Calculated properties

compound; symmetry; case; theory; remark; result
L12 PdCu3; Pm-3m; Fe substituting for Cu, 1 in 24; r²SCAN; -; ΔE_sub 0.27 eV
AlCoFe₄; P4/mmm, #123; (110) slab, 7.9 Å film; r2SCAN+rVV10; doubtful: it includes the strain energy of another functional's geometry; surface energy γ 2.50 J/m²
SrPdIn; P-6m2; neutral Pd vacancy, 36-atom cell, from the pure elements; r²SCAN; doubtful; ΔEf 1.35 eV
InNb₁₅; Pm3̄m, #221; neutral Nb vacancy defect (site 4 of 4), 32-atom cell, In-rich; GGA-PBEsol; -; ΔEf 2.74 eV
rutile GeO₂; -; substitutional Be impurity at the Ge site, 1 in 8; LDA; doubtful: it includes the strain energy of another functional's geometry; ΔE_sub 3.01 eV
In8P5As2Sb; Amm2; neutral P-on-In antisite (site 4 of 4), 32-atom cell, from the pure elements; GGA-PBEsol; doubtful; ΔEf 1.89 eV
Cu₄Rh₃; I4/mmm, #139; substitutional Ag impurity at the Rh site (next to 8 Cu and 4 Rh), 6.67% Ag; r²SCAN; -; electronic DOS in a window of about ±0.4 eV centered on the Fermi energy 0.869 states/eV per atom
Al₄PtCo₂Ru; Cmmm, #65; -; r²SCAN; -; "cell length a 5.796 Å; lattice constant b 11.53 Å; c-axis length 2.996 Å"
InSc₄GeC₂; P6̄m2, #187; neutral interstitial Ge, 32-atom cell; HSE; -; electronic DOS in a window of about ±0.4 eV centered on the Fermi energy 0.261 states/eV per atom
ReSrBa₂O₆; I4/m, #87; -; MACE-MPA-0 (machine-learned potential); doubtful: the cell and its end members may not have kept one structure; mixing energy relative to Ba₃ReO₆ and Sr₃ReO₆ in the I4/m structure -74.52 meV/atom
ordered Zr₀.₅Ti₁.₅Ge; Fmm2, #42; -; rMS-RPBEl; doubtful: it includes the strain energy of another functional's geometry; mixing energy relative to Zr₂Ge and Ti₂Ge in the I4/mcm structure 28.36 meV/atom
BiTl₂ScS₄; P2/m, #10; neutral H interstitial, 32-atom cell, from the pure elements; r²SCAN; -; ΔEf 1.68 eV